rev-vdW-DF2 gives the band of the bend of SiH bonded to Ge and two Si (2 modes per cell) at the reacting site after the step GeH4(g) → GeH3* + H* (at the two atoms of one dimer (bare Si and bare Ge)) on Si(001)-(2×1) surface terminated with hydrogen except at the reaction site (2.4 nm² cell) (remark: not checked against measurements; the product may have lower forms) an infrared intensity per cell for polarization perpendicular to the surface of 0.6 km/mol.

r2SCAN on HSE06 geometries gives substitutional Cu in carbon (Fd-3m) (charge +1, spin 1, about C3v symmetry, nucleus: C with 3 C at 1.49 to 1.52 Å and 1 Cu at 1.79 Å, 1.79 Å from the atom with the most spin, mean of 3 alike) an atomic spin population (Voronoi partitioning) of 0.337 electrons.

B2GP-PLYP-D3(BJ)//ωB97X-D3(BJ) gives the gas-phase DEA channel Cr(PF<sub>3</sub>)<sub>2</sub> + e⁻ → Cr(PF<sub>3</sub>)⁻ + PF<sub>3</sub> (remark: not checked against measurements; spin-contaminated) a thermodynamic threshold (T = 0 K) of -0.40 eV.

r2SCAN-D4/SMD//B3LYP-D4 with no outer waters gives the aqueous conversion of [RuOF3(OH)(H2O)] (distorted octahedral, singlet) to [RuOF3(OH)(H2O)] (octahedral, triplet) (remark: not checked against measurements) a standard free energy change ΔG° at 25 °C of -8.6 kJ/mol.

ωB97M-V/SMD//B3LYP-D4 predicts that the first transition state in the aqueous cleavage of the Si-H bond of Si(OH)3-H by F⁻ (3 further explicit waters, etchant at 1 mol/L, associative path; at this point: Si-F forms) has a Wiberg bond index of the Si–H bond to the leaving group of 0.82, a charge of the central Si in Knizia's intrinsic atomic orbital scheme of 1.66 e, a net atomic charge of the leaving H from IAO population analysis of -0.25 e and a WBI of the forming Si–F bond of 0.20.

RPBE//r2SCAN+rVV10 predicts that the reaction Hf(NMe2)4 → Hf(NMe2)3* + NMe2* (dissociative adsorption) on bare MgO film surface, (100) orientation (1.41 nm² cell) (remark: not checked against measurements) has an E<sub>ads</sub> of the unreacted molecule (negative = bound) of 0.97 eV.

PBEsol + Landauer transport predicts that an interstitial nitrogen impurity at the (101) twin plane of NiSi (MnP prototype) (0.99 solute atoms per nm²) (remark: the same calculation in r2SCAN missed its lab check on pure metals' clean boundaries; a lower structure may exist; may not be converged) has a change in specific resistance relative to the clean grain boundary of 0.56 fΩ m², a Sharvin-corrected specific resistance of 2.16 fΩ m², an average probability of electron reflection of 57.7 % and an areal Landauer conductance of 0.2671 ×10¹⁵ S/m².

optB88-vdW//rev-vdW-DF2 predicts that the dissociation of adsorbed Ir(C<sub>2</sub>H<sub>4</sub>) into adsorbed Ir and adsorbed C<sub>2</sub>H<sub>4</sub> on the Ir(111) surface at an initial zinc coverage of 9.7 atoms/nm² (1.03 nm² cell) (remark: the same calculation in rev-vdW-DF2 missed its lab check on clean surfaces' barriers; the surface itself rearranges; only an estimate, as no saddle converged) has an energy barrier for the surface reaction from the adsorbed initial state of 1.56 eV and an E<sub>TS</sub> − E(separately adsorbed products) of 0.60 eV.

HSE06 + Boltzmann transport with a constant mean free path predicts that rhombohedral Ni3Se2 (R32) (r2SCAN structure) (remark: not checked against measurements) has a three-axis average of the transverse orbital MR at a field-mean free path product of 100 T nm of 0.45 %, a three-axis average of the transverse orbital MR at a field-mean free path product of 1000 T nm of 17 %, a relative resistivity change from orbital motion in a longitudinal magnetic field, averaged over three axes at Bℓ = 100 T nm of 0.15 % and a relative resistivity change from orbital motion in a longitudinal magnetic field, averaged over three axes at Bℓ = 1000 T nm of 6.8 %.

r2SCAN predicts that off-center O_Os in osmium monosilicide (Pm-3m) (remark: not checked against measurements) has a formation energy relative to the most stable O site in the extreme Os-rich limit, where a native defect has zero formation energy of 0.00 eV, a formation energy relative to the most stable O site in the extreme Si-rich limit, where a native defect has zero formation energy of 0.00 eV and a defect formation energy relative to the lowest-energy O site, with chemical potentials halfway between their extremes of 0.00 eV.

HSE06 (relaxed in HSE06) gives interstitial Cl in a non-crystalline In-Ga-Zn mixed oxide (In:Ga:Zn = 1:4:1 by moles of metal) (at a site where it rests at charge -1 as a chloride ion, with Cl bonded to Ga at 2.37 Å, Ga at 2.40 Å, In at 2.93 Å, Fermi level at the conduction band minimum, against ½Cl2) (remark: a learned potential made the glass; not checked against measurements; one site in one model; includes a lasting rearrangement of the glass) a formation energy at charge -1 of -0.18 eV.

PW6B95-D3(BJ)//ωB97X-D3(BJ) gives the gas-phase addition MoO2Cl2 + BCl3 → MoO(BCl2O)Cl3 (remark: not checked against measurements) a reaction enthalpy ΔH<sub>r</sub> (298 K) of -50.4 kJ/mol.